Simulation summary

PET-OMAD-S (machine-learned potential) predicts that tetragonal Nb3Ta5 (P4/mmm) has an elastic tensor component C44 of 20.46 GPa, a Poisson's ratio (Voigt–Reuss–Hill average) of 0.438, a longitudinal wave velocity of the polycrystalline aggregate of 3.711 km s⁻¹, a transverse sound velocity vt of the polycrystalline aggregate of 1.233 km s⁻¹ and a θD from the mean sound velocity of 160.5 K.
HSE06 predicts that the trigonal K2FrH3 (11-20) surface (P-3m1) (d_slab = 6.2 Å) has a conduction band minimum below the vacuum level of 0.93 eV.
HSE06 predicts that the rhombohedral AuBa3 (11-20) surface (R-3m) (d_slab = 6.9 Å) has a calculated band gap of 0.00 eV.
r2SCAN+D3(BJ)-ATM predicts that calcium-site lanthanum (next to 10 Cu and 2 Zn) in orthorhombic ZnCu3Ca2 (Fmmm) (substitution level 1/12) has an average DOS within approximately ±0.4 eV of the Fermi level of 0.477 states/eV per atom.
HSE06 gives monoclinic Rh2AsBi (P21/c) (remark: doubtful: it includes the strain energy of another functional's geometry) a formation energy of -0.53 eV/atom.
r2SCAN gives monoclinic Hg4BeTe5 (Cm) a formation energy of -0.22 eV/atom.
PBEsol+DMFT predicts that tetragonal NbWSi2P2 (P4mm) has a calculated band gap of 0.00 eV.
r2SCAN+SOC gives hexagonal In2PdIrMg4 (P-6m2) an average DOS within approximately ±0.4 eV of the Fermi level of 0.426 states/eV per atom.
r2SCAN gives the monoclinic Bi2Ba2O2Te3 (010) surface (C2/m) (d_slab = 8.7 Å) a calculated band gap of 1.31 eV.
PBEsol gives monoclinic SnRh4Ca4Si2GeN4 (Pm) a calculated band gap of 0.00 eV.
GAM predicts that the monoclinic WZnO4 (010) surface (P21/c) (d_slab = 4.7 Å) (remark: doubtful: it includes the strain energy of another functional's geometry) has an E_surf of 0.14 J m-2.
HISS predicts that a neutral missing scandium atom in monoclinic ScBaAsO5 (C2/c) (32 atoms/cell) has a calculated widest gap in the density of states around EF of 3.021 eV, a calculated ε(lowest unoccupied) − ε(highest occupied) of 0.527 eV, a net μ_spin per cell of 3 μB and a maximum local spin moment of 0.844 μB.
vdW-DF2 predicts that MgPt4Ni4 (I4/mmm) has a magnetic moment per atom of 0.28 μ_B/atom.
HSE06 predicts that Ga substituting for Sn in Tl2Sn2S3 (C2/c) (1 in 8) has a calculated widest gap in the density of states around EF of 1.084 eV and a calculated ε(lowest unoccupied) − ε(highest occupied) of 0.000 eV.
r2SCAN+rVV10 gives manganese-site iron in tetragonal Mn2K2RbF7 (I4/mmm) (substitution level 1/4) (remark: not the ground state) a substitution energy E_sub of 1.63 eV.
PBEsol gives YAlC (Cmcm) a formation energy of -0.45 eV/atom.
r2SCAN predicts that lanthanum-site barium in trigonal Ir2LaMgGe2 (P-3m1) (substitution level 1/6) has an average DOS within approximately ±0.4 eV of the Fermi level of 0.468 states/eV per atom.
HISS predicts that a neutral missing phosphorus atom in tetragonal SnBa4P (P4/mmm) (24 atoms/cell) has an average DOS within approximately ±0.4 eV of the Fermi level of 0.514 states/eV per atom.
LDA gives the orthorhombic SbPS4 (110) surface (C2221) (d_slab = 10.9 Å) (remark: doubtful: the cells may differ in a second way, such as a distortion that only some of them made, so their differences needn't come from the stated change) an E_vac − E_VBM of 6.31 eV.
PBEsol gives a slab model of the (100) surface of CaRbCsCl4 (~8 Å thick, outermost Ca replaced by Ba) an E_vac − E_VBM of 6.17 eV.
r2SCAN+SOC gives titanium-site tungsten in MoSi2-type PdTi2 (substitution level 1/18) (remark: doubtful) a substitution energy E_sub of 1.33 eV.
HISS gives the hexagonal Na6AsBi (11-20) surface (P-6m2) (d_slab = 10.5 Å) a conduction band minimum below the vacuum level of 2.84 eV.
MS0 gives the monoclinic Zn2MgSe2Te (010) surface (Cm) (d_slab = 8.3 Å) a calculated band gap of 2.62 eV.
r2SCAN+SOC gives SrLaPt2As2 (P-3m1) (remark: doubtful: it includes the strain energy of another functional's geometry) a formation energy of -1.31 eV/atom.
PBEsol gives monoclinic Cd2Pb5Se2Te5 (Cm) a unit-cell edge length a of 7.626 Å, a lattice parameter b of 4.398 Å and a unit cell dimension c of 25.20 Å.
HSE12 predicts that monoclinic Mg2Ge2SbAs2P (C2) has a CBM effective mass of 0.16 m_e.
LDA predicts that bcc Fe (Im-3m) has an average DOS within approximately ±0.4 eV of the Fermi level of 1.070 states/eV per atom, a spin polarization near the Fermi level of 30.01 % and a maximum local spin moment of 2.150 μB. In the lab, Fe (Im-3m) shows an ordered moment of 2.2 μB (bcc, for Fe, 0 K, neutron diffraction).
r2SCAN+SOC gives bismuth-site tin in tetragonal BiAl2Pd9 (P4/mmm) (substitution level 1/4) an average DOS within approximately ±0.4 eV of the Fermi level of 0.506 states/eV per atom.
PBEsol gives a slab model of the (10-10) surface of Sn2Hf6Ge (~13 Å thick, indexed on the ordered crystal's axes) an average DOS within approximately ±0.2 eV of the Fermi level of 0.834 states/eV per atom.
HSEsol gives antimony-site bismuth in tetragonal SnGa4Sb2Se (I-42m) (substitution level 1/10) a calculated widest gap in the density of states around EF of 0.713 eV and a calculated ε(lowest unoccupied) − ε(highest occupied) of 0.713 eV.
PBEsol gives the orthorhombic InAg4Au (100) surface (Cmmm) (d_slab = 8.2 Å) a workfunction of 4.49 eV.
LDA predicts that Mg3ZnSi4N8 (P1) (remark: doubtful: it includes the strain energy of another functional's geometry) has a formation energy of -1.42 eV/atom.